GGA-PBEsol gives Li₂ZrF₆ (lithium hexafluorozirconate) (space group P3̄1m) an E_form of -3.43 eV per atom. LDA gives Ti₂Sn (space group P6₃/mmc) an E_form of -0.40 eV per atom. r2SCAN+D3(BJ) predicts that SrMg₂In₃Pd₂ (space group Cm) has an E_form of -0.57 eV per atom. r2SCAN+D3(BJ) gives ordered ZnSe₀.₈Te₀.₂ (space group R3m) (remark: doubtful: it includes the strain energy of another functional's geometry) an E_form of -0.75 eV per atom. GGA-PBEsol gives Ga5Al2As4Sb3 (space group R3m) an E_form of -0.21 eV per atom. r²SCAN gives TiAuGa (space group F4̄3m) an E_form of -0.48 eV per atom. GGA-PBEsol predicts that Zn4S3Se (space group I4/mmm) has an E_form of -0.51 eV per atom. WC gives HfRu₂P₂ (space group I4/mmm) an E_form of -0.82 eV per atom.